Simulation summary

Task: estimate the PBEsol + Boltzmann transport with a constant relaxation time result for hexagonal close-packed Na (r2SCAN structure) (remark: the same calculation in r2SCAN missed its lab check on Hall coefficients for a constant mean free path).
Answer: ordinary weak-field Hall coefficient at 295 K (negative if electron-like) (field along a) -2.35 ×10⁻¹⁰ m³/C, ordinary weak-field Hall coefficient at 295 K (negative if electron-like) (field along c) -2.35 ×10⁻¹⁰ m³/C and ordinary weak-field Hall coefficient at 295 K (negative if electron-like) (averaged over directions) -2.35 ×10⁻¹⁰ m³/C

Task: estimate the PBEsol + Boltzmann transport with a constant relaxation time result for Li3Ga2 in R-3m (r2SCAN structure) (remark: the same calculation in r2SCAN missed its lab check on Hall coefficients for a constant mean free path).
Answer: ordinary weak-field Hall coefficient at 295 K (negative if electron-like) (field along a) 1.46 ×10⁻¹⁰ m³/C, ordinary weak-field Hall coefficient at 295 K (negative if electron-like) (field along c) 6.31 ×10⁻¹⁰ m³/C and ordinary weak-field Hall coefficient at 295 K (negative if electron-like) (averaged over directions) 3.08 ×10⁻¹⁰ m³/C

Q: What does LAK + Boltzmann transport with a constant relaxation time give for C₂WY in Pnma (r2SCAN structure, axes b < a < c) (remark: the same calculation in r2SCAN missed its lab check on Hall coefficients for a constant mean free path; the mean Hall coefficient's sign depends on the scattering that is assumed; so anisotropic that a polycrystal's value can lie far from the mean)?
A: The ordinary weak-field Hall coefficient at 295 K (negative if electron-like) (field along a) is 1.59 ×10⁻¹⁰ m³/C, the ordinary weak-field Hall coefficient at 295 K (negative if electron-like) (field along b) is -9.83 ×10⁻¹⁰ m³/C, the ordinary weak-field Hall coefficient at 295 K (negative if electron-like) (field along c) is 6.78 ×10⁻¹⁰ m³/C and the ordinary weak-field Hall coefficient at 295 K (negative if electron-like) (averaged over directions) is -0.485 ×10⁻¹⁰ m³/C.

Q: What does HSE06 + Boltzmann transport with a constant relaxation time give for C15 HfW2 in Fd-3m (r2SCAN structure) (remark: the same calculation in r2SCAN missed its lab check on Hall coefficients for a constant mean free path; the mean Hall coefficient's sign depends on the scattering that is assumed)?
A: The ordinary weak-field Hall coefficient at 295 K (negative if electron-like) is 0.580 ×10⁻¹⁰ m³/C.

Q: What does PBEsol + Boltzmann transport with a constant mean free path give for Ga₄Nb₅ in P6₃/mcm (r2SCAN structure) (remark: the same calculation in r2SCAN missed its lab check; the mean Hall coefficient's sign depends on the scattering that is assumed)?
A: The ordinary weak-field Hall coefficient at 295 K (negative if electron-like) (field along a) is 3.57 ×10⁻¹⁰ m³/C, the ordinary weak-field Hall coefficient at 295 K (negative if electron-like) (field along c) is -2.67 ×10⁻¹⁰ m³/C and the ordinary weak-field Hall coefficient at 295 K (negative if electron-like) (averaged over directions) is 1.49 ×10⁻¹⁰ m³/C.

Task: estimate the r²SCAN + Boltzmann transport with a constant relaxation time result for CaP₂Pd₂ in I4/mmm (r2SCAN structure) (remark: this method missed its lab check on Hall coefficients for a constant mean free path; the mean Hall coefficient's sign depends on the scattering that is assumed).
Answer: ordinary weak-field Hall coefficient at 295 K (negative if electron-like) (field along a) -0.783 ×10⁻¹⁰ m³/C, ordinary weak-field Hall coefficient at 295 K (negative if electron-like) (field along c) 0.563 ×10⁻¹⁰ m³/C and ordinary weak-field Hall coefficient at 295 K (negative if electron-like) (averaged over directions) -0.334 ×10⁻¹⁰ m³/C

Task: estimate the HSE06 + Boltzmann transport with a constant mean free path result for Li2PtH2 in Immm (r2SCAN structure, axes a < b < c) (remark: the same calculation in r2SCAN missed its lab check; the mean Hall coefficient's sign depends on the scattering that is assumed; so anisotropic that a polycrystal's value can lie far from the mean; numerically unsure, as it hardly conducts in one direction).
Answer: ordinary weak-field Hall coefficient at 295 K (negative if electron-like) (field along a) -6.27 ×10⁻¹⁰ m³/C, ordinary weak-field Hall coefficient at 295 K (negative if electron-like) (field along b) 2.45 ×10⁻¹⁰ m³/C, ordinary weak-field Hall coefficient at 295 K (negative if electron-like) (field along c) 0.045 ×10⁻¹⁰ m³/C and ordinary weak-field Hall coefficient at 295 K (negative if electron-like) (averaged over directions) -1.26 ×10⁻¹⁰ m³/C

Task: estimate the r²SCAN + Boltzmann transport with a constant mean free path result for Al₃Hf₄ in P6/mmm (r2SCAN structure) (remark: this method missed its lab check; the mean Hall coefficient's sign depends on the scattering that is assumed; the bands' parts of the mean Hall coefficient nearly cancel, so unequal scattering could change even its sign; so anisotropic that a polycrystal's value can lie far from the mean).
Answer: ordinary weak-field Hall coefficient at 295 K (negative if electron-like) (field along a) 3.59 ×10⁻¹⁰ m³/C, ordinary weak-field Hall coefficient at 295 K (negative if electron-like) (field along c) -6.36 ×10⁻¹⁰ m³/C and ordinary weak-field Hall coefficient at 295 K (negative if electron-like) (averaged over directions) 0.274 ×10⁻¹⁰ m³/C

Q: What does r²SCAN + Boltzmann transport with a constant relaxation time give for P₂Pd₁₅ in R3̄ (r2SCAN structure) (remark: this method missed its lab check on Hall coefficients for a constant mean free path; the mean Hall coefficient's sign depends on the scattering that is assumed)?
A: The ordinary weak-field Hall coefficient at 295 K (negative if electron-like) (field along a) is -5.77 ×10⁻¹⁰ m³/C, the ordinary weak-field Hall coefficient at 295 K (negative if electron-like) (field along c) is -4.96 ×10⁻¹⁰ m³/C and the ordinary weak-field Hall coefficient at 295 K (negative if electron-like) (averaged over directions) is -5.50 ×10⁻¹⁰ m³/C.

Task: estimate the r²SCAN + Boltzmann transport with a constant relaxation time result for Mo2BC in Cmcm (r2SCAN structure, axes c < a < b) (remark: this method missed its lab check on Hall coefficients for a constant mean free path; the lattice has imaginary phonons at 295 K in one or more functionals; so anisotropic that a polycrystal's value can lie far from the mean).
Answer: ordinary weak-field Hall coefficient at 295 K (negative if electron-like) (field along a) -1.82 ×10⁻¹⁰ m³/C, ordinary weak-field Hall coefficient at 295 K (negative if electron-like) (field along b) -1.36 ×10⁻¹⁰ m³/C, ordinary weak-field Hall coefficient at 295 K (negative if electron-like) (field along c) -2.47 ×10⁻¹⁰ m³/C and ordinary weak-field Hall coefficient at 295 K (negative if electron-like) (averaged over directions) -1.89 ×10⁻¹⁰ m³/C

Task: estimate the PBEsol + Boltzmann transport with a constant relaxation time result for InPd₂Y₂ in P4/mbm (r2SCAN structure) (remark: the same calculation in r2SCAN missed its lab check on Hall coefficients for a constant mean free path; a component's sign depends on the scattering that is assumed).
Answer: ordinary weak-field Hall coefficient at 295 K (negative if electron-like) (field along a) -0.313 ×10⁻¹⁰ m³/C, ordinary weak-field Hall coefficient at 295 K (negative if electron-like) (field along c) -3.06 ×10⁻¹⁰ m³/C and ordinary weak-field Hall coefficient at 295 K (negative if electron-like) (averaged over directions) -1.23 ×10⁻¹⁰ m³/C

Task: estimate the r²SCAN + SOC + Boltzmann transport with a constant mean free path result for Zr5Ir3 in P63/mcm (r2SCAN structure) (remark: the same calculation in r2SCAN missed its lab check; so anisotropic that a polycrystal's value can lie far from the mean).
Answer: ordinary weak-field Hall coefficient at 295 K (negative if electron-like) (field along a) 0.444 ×10⁻¹⁰ m³/C, ordinary weak-field Hall coefficient at 295 K (negative if electron-like) (field along c) -23.3 ×10⁻¹⁰ m³/C and ordinary weak-field Hall coefficient at 295 K (negative if electron-like) (averaged over directions) -7.48 ×10⁻¹⁰ m³/C

Task: estimate the LAK + Boltzmann transport with a constant relaxation time result for marcasite-type As₂Co (r2SCAN structure, axes c < a < b) (remark: the same calculation in r2SCAN missed its lab check on Hall coefficients for a constant mean free path; a component's sign depends on the scattering that is assumed; so anisotropic that a polycrystal's value can lie far from the mean).
Answer: ordinary weak-field Hall coefficient at 295 K (negative if electron-like) (field along a) -1.74 ×10⁻¹⁰ m³/C, ordinary weak-field Hall coefficient at 295 K (negative if electron-like) (field along b) -1.76 ×10⁻¹⁰ m³/C, ordinary weak-field Hall coefficient at 295 K (negative if electron-like) (field along c) -5.18 ×10⁻¹⁰ m³/C and ordinary weak-field Hall coefficient at 295 K (negative if electron-like) (averaged over directions) -2.90 ×10⁻¹⁰ m³/C

Task: estimate the r²SCAN + Boltzmann transport with a constant mean free path result for NaCu4S4 in P-3m1 (r2SCAN structure) (remark: this method missed its lab check; so anisotropic that a polycrystal's value can lie far from the mean; numerically unsure, as it hardly conducts in one direction).
Answer: ordinary weak-field Hall coefficient at 295 K (negative if electron-like) (field along a) 6.63 ×10⁻¹⁰ m³/C, ordinary weak-field Hall coefficient at 295 K (negative if electron-like) (field along c) 10.2 ×10⁻¹⁰ m³/C and ordinary weak-field Hall coefficient at 295 K (negative if electron-like) (averaged over directions) 7.81 ×10⁻¹⁰ m³/C

Task: estimate the LAK + Boltzmann transport with a constant mean free path result for NiSi₃Sr in I4mm (r2SCAN structure) (remark: the same calculation in r2SCAN missed its lab check).
Answer: ordinary weak-field Hall coefficient at 295 K (negative if electron-like) (field along a) 0.617 ×10⁻¹⁰ m³/C, ordinary weak-field Hall coefficient at 295 K (negative if electron-like) (field along c) 1.77 ×10⁻¹⁰ m³/C and ordinary weak-field Hall coefficient at 295 K (negative if electron-like) (averaged over directions) 1.00 ×10⁻¹⁰ m³/C

Q: What does HSE06 + Boltzmann transport with a constant mean free path give for Cu₂LiSn in P6₃/mmc (r2SCAN structure) (remark: the same calculation in r2SCAN missed its lab check)?
A: The ordinary weak-field Hall coefficient at 295 K (negative if electron-like) (field along a) is 2.30 ×10⁻¹⁰ m³/C, the ordinary weak-field Hall coefficient at 295 K (negative if electron-like) (field along c) is 2.80 ×10⁻¹⁰ m³/C and the ordinary weak-field Hall coefficient at 295 K (negative if electron-like) (averaged over directions) is 2.46 ×10⁻¹⁰ m³/C.

Task: estimate the PBEsol + Boltzmann transport with a constant relaxation time result for PdSe₂Tl₂ in Pbam (r2SCAN structure, axes c < a < b) (remark: the same calculation in r2SCAN missed its lab check on Hall coefficients for a constant mean free path; without dispersion, so weakly bound layers or chains may lie too far apart; it has a gap, or nearly one, in some functional, so may be no metal; so anisotropic that a polycrystal's value can lie far from the mean).
Answer: ordinary weak-field Hall coefficient at 295 K (negative if electron-like) (field along a) -27.1 ×10⁻¹⁰ m³/C, ordinary weak-field Hall coefficient at 295 K (negative if electron-like) (field along b) -165 ×10⁻¹⁰ m³/C, ordinary weak-field Hall coefficient at 295 K (negative if electron-like) (field along c) -17.6 ×10⁻¹⁰ m³/C and ordinary weak-field Hall coefficient at 295 K (negative if electron-like) (averaged over directions) -70.0 ×10⁻¹⁰ m³/C

Q: What does r²SCAN + Boltzmann transport with a constant relaxation time give for Rh₂Ta in Pnma (r2SCAN structure, axes b < a < c) (remark: this method missed its lab check on Hall coefficients for a constant mean free path)?
A: The ordinary weak-field Hall coefficient at 295 K (negative if electron-like) (field along a) is 6.23 ×10⁻¹⁰ m³/C, the ordinary weak-field Hall coefficient at 295 K (negative if electron-like) (field along b) is 11.4 ×10⁻¹⁰ m³/C, the ordinary weak-field Hall coefficient at 295 K (negative if electron-like) (field along c) is 17.5 ×10⁻¹⁰ m³/C and the ordinary weak-field Hall coefficient at 295 K (negative if electron-like) (averaged over directions) is 11.7 ×10⁻¹⁰ m³/C.

Task: estimate the r²SCAN + SOC + Boltzmann transport with a constant mean free path result for Au₂Sc₂Sn in P4/mbm (r2SCAN structure) (remark: the same calculation in r2SCAN missed its lab check; so anisotropic that a polycrystal's value can lie far from the mean).
Answer: ordinary weak-field Hall coefficient at 295 K (negative if electron-like) (field along a) -1.58 ×10⁻¹⁰ m³/C, ordinary weak-field Hall coefficient at 295 K (negative if electron-like) (field along c) 11.1 ×10⁻¹⁰ m³/C and ordinary weak-field Hall coefficient at 295 K (negative if electron-like) (averaged over directions) 2.64 ×10⁻¹⁰ m³/C

Q: What does r²SCAN + SOC + Boltzmann transport with a constant relaxation time give for beta-Si₂Sr in I4₁/amd (r2SCAN structure) (remark: the same calculation in r2SCAN missed its lab check on Hall coefficients for a constant mean free path; a component's sign depends on the scattering that is assumed)?
A: The ordinary weak-field Hall coefficient at 295 K (negative if electron-like) (field along a) is 3.68 ×10⁻¹⁰ m³/C, the ordinary weak-field Hall coefficient at 295 K (negative if electron-like) (field along c) is 0.152 ×10⁻¹⁰ m³/C and the ordinary weak-field Hall coefficient at 295 K (negative if electron-like) (averaged over directions) is 2.50 ×10⁻¹⁰ m³/C.

Task: estimate the PBEsol + Boltzmann transport with a constant mean free path result for B2 InY in Pm3̄m (r2SCAN structure) (remark: the same calculation in r2SCAN missed its lab check).
Answer: ordinary weak-field Hall coefficient at 295 K (negative if electron-like) -6.01 ×10⁻¹⁰ m³/C

Task: estimate the r²SCAN + Boltzmann transport with a constant mean free path result for MgZn2-type Re₂Sc (r2SCAN structure) (remark: this method missed its lab check; the mean Hall coefficient's sign depends on the scattering that is assumed; the bands' parts of the mean Hall coefficient nearly cancel, so unequal scattering could change even its sign).
Answer: ordinary weak-field Hall coefficient at 295 K (negative if electron-like) (field along a) -1.54 ×10⁻¹⁰ m³/C, ordinary weak-field Hall coefficient at 295 K (negative if electron-like) (field along c) 1.34 ×10⁻¹⁰ m³/C and ordinary weak-field Hall coefficient at 295 K (negative if electron-like) (averaged over directions) -0.578 ×10⁻¹⁰ m³/C

Q: What does PBEsol + Boltzmann transport with a constant relaxation time give for KHg in P-1 (r2SCAN structure, axes a < b < c) (remark: the same calculation in r2SCAN missed its lab check on Hall coefficients for a constant mean free path; a component's sign depends on the scattering that is assumed; so anisotropic that a polycrystal's value can lie far from the mean)?
A: The ordinary weak-field Hall coefficient at 295 K (negative if electron-like) (averaged over directions) is -9.85 ×10⁻¹⁰ m³/C.

Task: estimate the HSE06 + Boltzmann transport with a constant mean free path result for SiTa₂ in I4/mcm (r2SCAN structure) (remark: the same calculation in r2SCAN missed its lab check).
Answer: ordinary weak-field Hall coefficient at 295 K (negative if electron-like) (field along a) 0.555 ×10⁻¹⁰ m³/C, ordinary weak-field Hall coefficient at 295 K (negative if electron-like) (field along c) -4.36 ×10⁻¹⁰ m³/C and ordinary weak-field Hall coefficient at 295 K (negative if electron-like) (averaged over directions) -1.08 ×10⁻¹⁰ m³/C

Q: What does PBEsol + Boltzmann transport with a constant relaxation time give for CsCl-type BeRh (r2SCAN structure) (remark: the same calculation in r2SCAN missed its lab check on Hall coefficients for a constant mean free path)?
A: The ordinary weak-field Hall coefficient at 295 K (negative if electron-like) is 1.10 ×10⁻¹⁰ m³/C.

Task: estimate the r²SCAN + SOC + Boltzmann transport with a constant relaxation time result for Os₂P₂Sr in I4/mmm (r2SCAN structure) (remark: the same calculation in r2SCAN missed its lab check on Hall coefficients for a constant mean free path).
Answer: ordinary weak-field Hall coefficient at 295 K (negative if electron-like) (field along a) 2.86 ×10⁻¹⁰ m³/C, ordinary weak-field Hall coefficient at 295 K (negative if electron-like) (field along c) -5.28 ×10⁻¹⁰ m³/C and ordinary weak-field Hall coefficient at 295 K (negative if electron-like) (averaged over directions) 0.150 ×10⁻¹⁰ m³/C

Task: estimate the r²SCAN + SOC + Boltzmann transport with a constant relaxation time result for Au₂CaGe₂ in I4/mmm (r2SCAN structure) (remark: the same calculation in r2SCAN missed its lab check on Hall coefficients for a constant mean free path).
Answer: ordinary weak-field Hall coefficient at 295 K (negative if electron-like) (field along a) 1.54 ×10⁻¹⁰ m³/C, ordinary weak-field Hall coefficient at 295 K (negative if electron-like) (field along c) -0.638 ×10⁻¹⁰ m³/C and ordinary weak-field Hall coefficient at 295 K (negative if electron-like) (averaged over directions) 0.814 ×10⁻¹⁰ m³/C

Q: What does HSE06 + Boltzmann transport with a constant relaxation time give for LiPd2Sn in Fm-3m (r2SCAN structure) (remark: the same calculation in r2SCAN missed its lab check on Hall coefficients for a constant mean free path; the lattice has imaginary phonons at 295 K in one or more functionals)?
A: The ordinary weak-field Hall coefficient at 295 K (negative if electron-like) is 0.220 ×10⁻¹⁰ m³/C.

Q: What does r²SCAN + Boltzmann transport with a constant mean free path give for tetragonal Ni₃Ta (r2SCAN structure) (remark: this method missed its lab check)?
A: The ordinary weak-field Hall coefficient at 295 K (negative if electron-like) (field along a) is 1.44 ×10⁻¹⁰ m³/C, the ordinary weak-field Hall coefficient at 295 K (negative if electron-like) (field along c) is 0.346 ×10⁻¹⁰ m³/C and the ordinary weak-field Hall coefficient at 295 K (negative if electron-like) (averaged over directions) is 1.08 ×10⁻¹⁰ m³/C.

Task: estimate the HSE06 + Boltzmann transport with a constant relaxation time result for Hf₃Sb in I4̄ (r2SCAN structure) (remark: the same calculation in r2SCAN missed its lab check on Hall coefficients for a constant mean free path; so anisotropic that a polycrystal's value can lie far from the mean).
Answer: ordinary weak-field Hall coefficient at 295 K (negative if electron-like) (field along a) -17.4 ×10⁻¹⁰ m³/C, ordinary weak-field Hall coefficient at 295 K (negative if electron-like) (field along c) -14.2 ×10⁻¹⁰ m³/C and ordinary weak-field Hall coefficient at 295 K (negative if electron-like) (averaged over directions) -16.3 ×10⁻¹⁰ m³/C

Task: estimate the HSE06 + Boltzmann transport with a constant relaxation time result for B₄Ta₃ in Immm (r2SCAN structure, axes a < b < c) (remark: the same calculation in r2SCAN missed its lab check on Hall coefficients for a constant mean free path; a component's sign depends on the scattering that is assumed).
Answer: ordinary weak-field Hall coefficient at 295 K (negative if electron-like) (field along a) -3.18 ×10⁻¹⁰ m³/C, ordinary weak-field Hall coefficient at 295 K (negative if electron-like) (field along b) -0.182 ×10⁻¹⁰ m³/C, ordinary weak-field Hall coefficient at 295 K (negative if electron-like) (field along c) -1.70 ×10⁻¹⁰ m³/C and ordinary weak-field Hall coefficient at 295 K (negative if electron-like) (averaged over directions) -1.69 ×10⁻¹⁰ m³/C

Q: What does LAK + Boltzmann transport with a constant mean free path give for CaPd5 in P6/mmm (r2SCAN structure) (remark: the same calculation in r2SCAN missed its lab check; the mean Hall coefficient's sign depends on the scattering that is assumed)?
A: The ordinary weak-field Hall coefficient at 295 K (negative if electron-like) (field along a) is -0.047 ×10⁻¹⁰ m³/C, the ordinary weak-field Hall coefficient at 295 K (negative if electron-like) (field along c) is 1.44 ×10⁻¹⁰ m³/C and the ordinary weak-field Hall coefficient at 295 K (negative if electron-like) (averaged over directions) is 0.449 ×10⁻¹⁰ m³/C.